Q: What does r2SCAN give for the (101) surface plane of Zr4AuAs (#124) (6.3 Å film)?
A: The surface energy γ is 1.65 J/m^2.

Task: estimate the MACE-MPA-0 (machine-learned potential) result for a neutral Ag-on-Ni antisite (4-fold site) in AgNi5Te8 (I-4m2) (28-atom cell, from the pure elements).
Answer: formation energy 0.33 eV

Task: estimate the SevenNet-l3i5 (machine-learned potential) result for a neutral hydrogen interstitial defect (H_i) in Ba2In2O5 (#25) (36-atom cell, from the pure elements).
Answer: formation energy -0.78 eV

Q: What does AM05 give for nickel on the tungsten site (Ni_W) in SrWO4 (#15) (1 in 4) (remark: doubtful: it includes the strain energy of another functional's geometry)?
A: The substitutional energy is 10.72 eV.